First-principles data

* amorphous SiO2 with 4.1 OH per nm², band of the rock of CH3 bonded to C (mixed with the C-C stretch of CH2 bonded to C and Si; the lower in wavenumber of 2 such; one mode per cell) at the reacting site after the step O-H* + Si(nPr)Cl3 → O-Si(nPr)Cl2* + HCl, 1.5 nm² cell: r2SCAN+rVV10 (remark: one small patch, and a learned potential made the glass; the product may have lower forms) share of the named motion in the band 20 %
* hydroxylated α-Al$_2$O$_3$(0001) slab bearing 15.3 bridging OH per square nanometer of surface, band of the Al-O stretch of OH bonded to two Al (mixed with the motion of the slab's own bonds; one mode per cell) at the reacting site after the step O-H* + SiMe3Cl → O-SiMe3* + HCl, 1.4 nm² cell: r2SCAN+rVV10 (remark: the product may have lower forms; less sure, as it couples to atoms that were held) share of the named motion in the band 48 %
* Si(100)-(2×1), with one H on each dimer atom, band of the twist of CH2 bonded to two C (one mode per cell) at the reacting site after the step Si-H* + Si(nPr)(OMe)3 → Si-Si(nPr)(OMe)2* + MeOH, 1.2 nm² cell: r2SCAN+rVV10 (remark: the product may have lower forms) share of the named motion in the band 70 %
* hydroxylated m-HfO$_2$($\bar{1}$11) with 2.3 terminal and 2.3 bridging OH groups per nm², band of the rock of CH3 bonded to C (mixed with the twist of CH2 bonded to C and Zn; the higher in wavenumber of 2 such; one mode per cell) at the reacting site after the step O-H* + ZnEt2 → O-ZnEt* + C2H6, 1.3 nm² cell: r2SCAN+rVV10 (remark: the product may have lower forms) share of the named motion in the band 45 %